| Crystal | Case | Method | Remark | q_Hf (IAO, ground state) [e] |
|---|---|---|---|---|
| a-HfO2/a-SiO2 stack | Hf atom (bonded to 8 O at 2.10 to 2.42 Å; 4.6 Å from the defect's centre; 2.0 Å into the amorphous HfO2 from the interface) at interstitial O (charge +2; 5.4 Å into the amorphous HfO2 from the interface) in a stack | hybrid DFT (HSE06) | one small model of the interface; includes a wider rearrangement of the stack | 1.59 |
| amorphous HfO2/monolayer WS2 stack | Hf atom (bonded to 5 O at 1.90 to 2.12 Å; 2.2 Å from the defect's centre; 5.2 Å into the amorphous HfO2 from the interface) at an O vacancy (charge +2; 3.2 Å into the amorphous HfO2 from the interface) in a stack | HSE06 on HSE06+D3(BJ) geometries | one small model of the interface | 1.53 |
| o-Hf0.5Zr0.5O2(100)/a-SiO2 heterostructure | Hf atom (bonded to 5 O at 1.99 to 2.46 Å and 2 F at 2.16 to 2.26 Å; bonded to the added F; 0.7 Å into the orthorhombic Hf0.5Zr0.5O2 from the interface) at an O vacancy with added 2 F (charge 0; 0.7 Å into the orthorhombic Hf0.5Zr0.5O2 from the interface) in a stack | hybrid DFT (HSE06) | one small model of the interface; the alloy is an ordered stand-in | 1.70 |